| Crystal | Symmetry | Theory | Single-crystal elastic constant C13 [GPa] | Single-crystal elastic constant C33 [GPa] | Single-crystal elastic constant C44 [GPa] | Poisson's ratio (Voigt–Reuss–Hill average) | Longitudinal sound velocity v<sub>l</sub> (polycrystalline) [km s⁻¹] | S-wave velocity of the polycrystalline material [km s⁻¹] |
|---|---|---|---|---|---|---|---|---|
| rhombohedral K<sub>3</sub>ScCl<sub>6</sub> | R-3, No. 148 | LDA | 14.82 | 23.00 | 5.70 | 0.380 | 3.604 | 1.587 |